Formula & Space group & Case & Theory & Remark & Result \\
\hline
polar orthorhombic (Pca21) Hf₀.₂₅Zr₀.₇₅O₂ with Ti on 6.25% of the cation sites & - & zero external stress, one Zr₂₃Hf₇Ti₂O₆₄ SQS supercell, one domain, index 1 for the long axis and 3 for the polar axis, pointing along P relative to fluorite & HSE06 & not checked against measurements & second-order elastic constant C11 284 GPa; second-order elastic constant C22 388 GPa; second-order elastic constant C33 385 GPa; second-order elastic constant C23 117 GPa; second-order elastic constant C13 68 GPa; second-order elastic constant C12 101 GPa \\
the product complex of the gas-phase ligand exchange SiH2Br2 + AlH3 → SiH3Br + AlH2Br & - & singlet & PBE0-D3(BJ)//ωB97X-D3(BJ) & not checked against measurements & H − H(separated reactants) at 298 K -114.5 kJ/mol \\
bare zinc-blende ZnS(110) & - & etch step HF(g) → F (on 1 Zn) + H (on 1 S), with the surface's Zn-S parted (HF splitting its H-F bond, starting over Zn and S), 1.22 nm² cell & r2SCAN+rVV10 & the product is barely a minimum & ZPE(product) − ZPE(separated reactants) -0.01 eV \\
wurtzite ZnO with Na on 8.33% of the cation sites and compensating vacancies on 4.17% of the O sites & - & stress-free, one quasi-random Zn44Na4O46 cell & LDA & not checked against measurements & ε⊥(0) relative to c at fixed strain 9.19; static relative permittivity εr along c at constant strain 9.89 \\
HfZrO4 & Pc & F on O's site next to Sr on Hf's site, polar orthorhombic phase, Hf and Zr in alternate (001) planes, charge 0, spin 1/2, on the O site with 2 Hf and 1 Zr at a mean 2.11 Å, about C1 symmetry & PBEsol on HSE06 geometries & this charge is never the stable one; the defect's images may have set the spin's place & net spin magnetization summed over all F sites 0.00 electrons; net spin magnetization summed over all Hf sites -0.02 electrons; net spin magnetization summed over all O sites 1.02 electrons; net spin magnetization summed over all Sr sites 0.01 electrons; net spin magnetization summed over all Zr sites -0.01 electrons \\
reaction Mo((CH₃)₃CN)2Cl₂* → Mo((CH₃)₃CN)Cl₂* + (CH₃)₃CN* on Mo(110) precovered with 24.0 B per nm² & - & 1.75 nm² of surface per periodic cell & harmonic transition-state theory on RPBE//rev-vdW-DF2 & an adsorbed state may be short-lived; the barrier may be far too high, as the path may not begin at the reactant's lowest pose; the search may have missed a lower arrangement of the layer; may be too fast, as any rise to the separated fragments isn't counted & log10 of the forward rate constant in s⁻¹ at 200 °C 5.6; log10 of the forward rate constant in s⁻¹ at 300 °C 7.5; log10 of the forward rate constant in s⁻¹ at 400 °C 8.8 \\
Ru(CH₃CH(CH₂)CH₃)Cl₃* on Al–Ru-terminated RuAl(110) & - & - & rev-vdW-DF2 & - & Bader charge on the adsorbate (net) -1.42 e; work function shift on adsorption at 1 adsorbate per 1.01 nm² -0.11 eV; highest adsorbate normal-mode frequency (harmonic approximation) 3014 cm-1 \\
β-Si₃N₄(10-10) with NH₂ and NH coverages of 4.5 and 4.5 nm⁻² & - & gain peak (mostly the bend of NH bonded to two Si) in the infrared difference spectrum (after less before, reacting groups only, field normal to the surface, 20 cm-1 line width) of the step N-H* + SiMe3(NMe2) → N-SiMe3* + HNMe2, cell covering 1.3 square nanometres & r2SCAN+rVV10 & not checked against measurements; the product may have lower forms & IR intensity gain per cell, expressed as a single line of equal peak height 78 km/mol \\
a single Mo adatom at an A step (with a square microfacet) of Pd(111) & - & - & PBEsol & the adatom is metastable, as it's lower once it enters or rearranges the surface; functionals disagree on its spin & first-neighbour Pd distance at the step foot 2.38 Å; qB at the foot of the step 0.93 e; magnitude of the Hirshfeld spin moment at the step's foot 0.00 μB \\
SiBr₃Cl on a ScSi(010) surface terminated by both Sc and Si atoms (indexed with c < a < b) & - & - & optB88-vdW//rev-vdW-DF2 & the same calculation in rev-vdW-DF2 missed its lab check & adsorption energy, with more negative values meaning stronger binding -3.43 eV; E_f (vs. HCl(g), SiH₄(g), HBr(g), H₂(g)) -6.55 eV \\
P-4m2 GaAlAs₂ with 3.4×10²⁰ Se atoms/cm³ occupying 1.56% of the As positions & - & periodically doped ordered alloy, neutral impurities, r2SCAN cell parameters from before doping, excluding SOC & LAK on r2SCAN geometries & not checked against measurements & electron Fermi energy (EF − Ec) from the unperturbed host band structure at the same carrier concentration 0.314 eV; N(EF) of the undoped host with rigid bands filled to the same electron concentration 3.6e+21 per eV per cm³ \\
aqueous Si–N bond breaking in Si(NHSiH₃)(OH)₂–NHSiH₃ (model cluster for silicon nitride) by the HO₂⁻ ion without breaking its O–O bond & - & 3 extra explicit H2O, [etchant] = 1 M, associative pathway & B3LYP-D4/C-PCM & this method missed its lab check; ωB97M-V's Si-N barriers are far below those from measured etch rates & Gibbs energy change at 25 °C on going from the structure at the foot of the ωB97M-V barrier to the one at its top 72.2 kJ/mol \\
amorphous GeSe₂ network & - & reaction Ge-Se + HF → Ge-F + H-Se of one molecule with one Ge-Se bond, initial adsorbate-free structure, one representative bond, r = 2.41 Å, attacked atom Ge (neighbors Se ×4), leaving atom Se (neighbors Ge ×2, bond angle 103°) & r2SCAN+rVV10 & a learned potential made the glass & net Bader charge of the germanium atom under attack 0.97 e; net atomic charge of the leaving Se from Bader analysis -0.51 e \\
Rh(Me-amd)(CO)₂ + O → Rh(CH₃NC(CH₂)NCH₃)(CO)₂ + OH in the gas phase & - & Me-amd: N,N'-dimethylacetamidinate & transition-state theory with Eckart tunneling on ωB97M-V//ωB97X-D3(BJ) & not checked against measurements; overstated, as the saddle lies below the reactants & log10 rate constant (cm3 molecule-1 s-1, 100 °C, high-P limit) -10.6; log10 rate constant (cm3 molecule-1 s-1, 200 °C, high-P limit) -11.1; log10 rate constant (cm3 molecule-1 s-1, 300 °C, high-P limit) -11.5; log10 rate constant (cm3 molecule-1 s-1, 400 °C, high-P limit) -11.7 \\
amorphous ternary oxide containing indium and gallium in a mole ratio of 2 to 1 & - & O atom (bonded to 3 In and 1 Ga; 2.44 Å from the defect) at an O vacancy holding two H (charge 0; as two H on metals; the missing O was bonded to 1 In and 2 Ga; nearest metals Ga at 2.0 Å, Ga at 2.1 Å, In at 2.4 Å, In at 2.9 Å and Ga at 3.6 Å) & r²SCAN & not checked against measurements; a learned potential made the glass; with the core hole its sign may differ & initial-state O 1s core-level shift (CLS) from the mean O binding energy in the defect-free film 0.10 eV; ΔEB(O 1s, initial state) with respect to the same site in the defect-free cell 0.16 eV \\
transfer of one nitrogen atom from adsorbed MoNBr₃ to the Mo/N-terminated β-Mo₂N(001) surface to leave adsorbed MoBr₃ & - & - & rev-vdW-DF2 & this method missed its lab check; the barrier may be far too high, as the path may not begin at the reactant's lowest pose; a reactant or product has no intact minimum; further bonds break past the saddle & forward activation barrier from the adsorbed reactant 1.26 eV \\